Calculated properties

With DFT (r2SCAN), we obtain for CuAlSe₂ (copper aluminum selenide) in R3m a principal EFG component Vzz at the Cu site of 7.46 ×10²¹ V/m², an EFG asymmetry parameter η at the Cu site of 0.00, a magnitude of e²qQ/h at the Cu site of 39.7 MHz, a highest Cu NQR frequency of 19.8 MHz, a principal EFG component Vzz at the Al site of -2.51 ×10²¹ V/m² and an EFG asymmetry parameter η at the Al site of 0.00.

Calculations on Ti12ZnSn3 in Pmmm with DFT (r2SCAN) yield a principal EFG component Vzz at the Zn site of -0.31 ×10²¹ V/m², an EFG asymmetry parameter η at the Zn site of 0.49, a magnitude of e²qQ/h at the Zn site of 0.925 MHz and a highest Zn NQR frequency of 0.266 MHz.

With DFT (r2SCAN), we obtain for RhPt₂Al₃ in P4/mmm a principal EFG component Vzz at the Rh site of 4.44 ×10²¹ V/m² and an EFG asymmetry parameter η at the Rh site of 0.00.

With DFT (r2SCAN), we obtain for ZnIn5 in C2/m a principal EFG component Vzz at the Zn site of -1.82 ×10²¹ V/m², an EFG asymmetry parameter η at the Zn site of 0.97, a magnitude of e²qQ/h at the Zn site of 5.38 MHz and a highest Zn NQR frequency of 1.43 MHz.

Calculations on KY2CuBr8 in P-1 with r2SCAN+rVV10 yield a principal EFG component Vzz at the Cu site of -6.83 ×10²¹ V/m², an EFG asymmetry parameter η at the Cu site of 0.34, a magnitude of e²qQ/h at the Cu site of 36.3 MHz and a highest Cu NQR frequency of 18.5 MHz.

With DFT (r2SCAN), we obtain for Ba2CePtO6 in Fm-3m a principal EFG component Vzz at the Ba site of 0.00 ×10²¹ V/m², a principal EFG component Vzz at the Ce site of 0.00 ×10²¹ V/m², a principal EFG component Vzz at the Pt site of 0.00 ×10²¹ V/m², a principal EFG component Vzz at the O site of 9.75 ×10²¹ V/m², an EFG asymmetry parameter η at the O site of 0.00 and a magnitude of e²qQ/h at the O site of 6.03 MHz.

Calculations on CaY₂SnC in P4/mmm with DFT (r2SCAN) yield a principal EFG component Vzz at the Ca site of -9.01 ×10²¹ V/m², an EFG asymmetry parameter η at the Ca site of 0.00, a magnitude of e²qQ/h at the Ca site of 8.88 MHz, a highest Ca NQR frequency of 1.90 MHz, a principal EFG component Vzz at the Y site of -25.6 ×10²¹ V/m² and an EFG asymmetry parameter η at the Y site of 0.03.

With DFT (r2SCAN), we obtain for LaRu2AsN in Cmcm a principal EFG component Vzz at the N site of -1.59 ×10²¹ V/m², an EFG asymmetry parameter η at the N site of 0.65, a magnitude of e²qQ/h at the N site of 0.786 MHz and a highest N NQR frequency of 0.718 MHz.

Calculations on Ti₂Mn₃Fe in P6₃/mmc with DFT (r2SCAN) yield a principal EFG component Vzz at the Ti site of -0.55 ×10²¹ V/m², an EFG asymmetry parameter η at the Ti site of 0.30, a magnitude of e²qQ/h at the Ti site of 3.30 MHz, a highest Ti NQR frequency of 0.700 MHz, a principal EFG component Vzz at the Mn site of -2.12 ×10²¹ V/m² and an EFG asymmetry parameter η at the Mn site of 0.50.

Calculations on NaAcTe2 in R-3m with r2SCAN+rVV10 yield a principal EFG component Vzz at the Na site of 0.062 ×10²¹ V/m², an EFG asymmetry parameter η at the Na site of 0.00, a magnitude of e²qQ/h at the Na site of 0.156 MHz, a highest Na NQR frequency of 0.078 MHz, a principal EFG component Vzz at the Ac site of 3.47 ×10²¹ V/m² and an EFG asymmetry parameter η at the Ac site of 0.00.

With DFT (r2SCAN), we obtain for Ag₃Sc₃HfS₈ in C2/m a principal EFG component Vzz at the Hf site of -5.15 ×10²¹ V/m², an EFG asymmetry parameter η at the Hf site of 0.50, a magnitude of e²qQ/h at the Hf site of 420 MHz and a highest Hf NQR frequency of 87.6 MHz.

Calculations on Sr3CaAl8 in R3m with DFT (r2SCAN) yield a principal EFG component Vzz at the Ca site of 0.05 ×10²¹ V/m², an EFG asymmetry parameter η at the Ca site of 0.00, a magnitude of e²qQ/h at the Ca site of 0.048 MHz and a highest Ca NQR frequency of 0.010 MHz.

Calculations on BaCu₄P₁₀ in R3m with DFT (r2SCAN) yield a principal EFG component Vzz at the Ba site of -1.99 ×10²¹ V/m², an EFG asymmetry parameter η at the Ba site of 0.00, a magnitude of e²qQ/h at the Ba site of 11.3 MHz and a highest Ba NQR frequency of 5.67 MHz.

With DFT (r2SCAN), we obtain for La₂ON in P-3m1 a principal EFG component Vzz at the La site of -7.65 ×10²¹ V/m², an EFG asymmetry parameter η at the La site of 0.00, a magnitude of e²qQ/h at the La site of 38.1 MHz, a highest La NQR frequency of 8.17 MHz, a principal EFG component Vzz at the O site of -0.64 ×10²¹ V/m² and an EFG asymmetry parameter η at the O site of 0.00.

Calculations on BaAg₂Ga in P6₃/mmc with DFT (r2SCAN) yield a principal EFG component Vzz at the Ga site of 5.03 ×10²¹ V/m², an EFG asymmetry parameter η at the Ga site of 0.00, a magnitude of e²qQ/h at the Ga site of 20.8 MHz and a highest Ga NQR frequency of 10.4 MHz.

With r2SCAN+U+rVV10, we obtain for KBiCuCl₆ in C2 a principal EFG component Vzz at the K site of -0.42 ×10²¹ V/m², an EFG asymmetry parameter η at the K site of 0.61, a magnitude of e²qQ/h at the K site of 0.615 MHz, a highest K NQR frequency of 0.326 MHz, a principal EFG component Vzz at the Bi site of 16.5 ×10²¹ V/m² and an EFG asymmetry parameter η at the Bi site of 0.38.